{"compound": "NbKS3", "space_group": "Amm2", "system": "-3.6% uniaxial strain along [001], other dimensions held", "method": "DFT-PBEsol", "remark": "doubtful: the k-mesh, or the interpolation on it, may be too coarse", "distance from niobium to the closest atom in its first coordination shell [Å]": 2.238}
{"compound": "Bi2FeNb6", "space_group": "P-62m", "method": "DFT-r2SCAN", "remark": "doubtful: the cells may differ in a second way, such as a distortion that only some of them made, so their differences needn't come from the stated change", "distance from niobium to the closest atom in its first coordination shell [Å]": 2.486}